* SrPb2SnBr8 (P2/m): r²SCAN+rVV10 hole effective mass along a direction 12° from [101] 0.67 m0, hole effective mass along the b axis 0.74 m0, hole effective mass along a direction 14° from [101̄] 2.3 m0
* LiBa₂AgO₄ (P4/mmm): r²SCAN basal-plane hole effective mass 2.1 m0, effective mass of holes in the c direction 1.6 m0
* groatite (NaCaMn₂(HPO₄)₂(PO₄)): r²SCAN+U hole effective mass along the b axis 1.6 m0, effective mass of holes in the c direction 6.6 m0
* C₉H₁₀ (P2₁/c): r²SCAN+rVV10 hole effective mass along the a axis 2.2 m0, hole effective mass along the b axis 6.2 m0, out-of-plane hole effective mass (⊥ ab) 33 m0
* C42H22N8O2 (C2): r²SCAN+rVV10 effective mass of holes in the c direction 31 m0, hole effective mass along the b axis 40 m0
* LiFeInF₆ (P4₂nm): r²SCAN+U effective mass of holes in the c direction 37 m0
* Na2Sn(C2O4)2 (C2/c): r²SCAN mh at 2° to [100] 1.8 m0, hole effective mass along the b axis 9.4 m0, hole eff. mass (2° from ab-plane normal) 26 m0
* Rb₃Pm₂HoTe₆ (C2/m): r²SCAN+rVV10 hole effective mass along the b axis 0.38 m0, hole effective mass along the a axis 0.38 m0, out-of-plane hole effective mass (⊥ ab) 2.4 m0
* TlTm₂CuS₄ (Cmcm): r²SCAN hole effective mass along the a axis 0.61 m0, hole effective mass along the b axis 0.69 m0, effective mass of holes in the c direction 2.5 m0
* InBO₂ (P4₁): r²SCAN basal-plane hole effective mass 11 m0, effective mass of holes in the c direction 2.2 m0
* Ca₃Ga₂N₄ (C2/m): r²SCAN hole effective mass along the b axis 0.43 m0, mh at 3° to [100] 1.7 m0, hole eff. mass (3° from ab-plane normal) 23 m0
* CaHfN₂ (R3̄m): r²SCAN basal-plane hole effective mass 0.41 m0, effective mass of holes in the c direction 0.96 m0
* YPdF₅ (P1̄): r²SCAN valence-band hole effective mass at an angle of 10° to the reciprocal axis a* 6.5 m0, effective hole mass along a direction 16 degrees from the crystallographic b axis 21 m0
* C20H16N4O16Yb2 (P-1): r²SCAN+rVV10 hole effective mass along the b axis 2.3 m0, mh at 9° to [100] 18 m0
* KFeRhCl6 (P312): r²SCAN+U+rVV10 basal-plane hole effective mass 26 m0, effective mass of holes in the c direction 43 m0
* C₃₀H₂₀Cd₃N₁₄S₁₂ (P1̄): r²SCAN+rVV10 hole effective mass along the a axis 3.6 m0
* C15H17F2NO (P-1): r²SCAN+rVV10 mh at 8° to [100] 3.0 m0, mh* (13° from b*) 8.6 m0
* Ba₂CoTaO₆ (I4/mmm): r²SCAN+U basal-plane hole effective mass 1.7 m0, effective mass of holes in the c direction 0.96 m0
* RbLiAl2Cl8 (R-3): r²SCAN+rVV10 basal-plane hole effective mass 10 m0, effective mass of holes in the c direction 6.6 m0
* TlBiCu₂Cl₆ (R3̄): r²SCAN+rVV10 basal-plane hole effective mass 6.5 m0, effective mass of holes in the c direction 13 m0
* Na2SmBiS4 (P2/m): r²SCAN mh at 8° to [100] 0.28 m0, hole eff. mass (8° from ab-plane normal) 1.4 m0, hole effective mass along the b axis 1.6 m0
* TlHgBrF2 (P21/m): r²SCAN+rVV10 effective hole mass along a direction tilted 12° from the c axis 1.1 m0, hole effective mass along the b axis 1.9 m0, valence-band hole effective mass at an angle of 12° to the reciprocal axis a* 10 m0
* Na₃ScNp₂S₆ (C2/m): r²SCAN hole effective mass along the b axis 0.78 m0, hole effective mass along the a axis 0.85 m0, out-of-plane hole effective mass (⊥ ab) 29 m0
* Li₅Mn₃Fe₂O₁₀ (P1̄): r²SCAN+U hole effective mass along a direction 2° from [110] 7.5 m0, hole effective mass along a direction 2° from [11̄0] 12 m0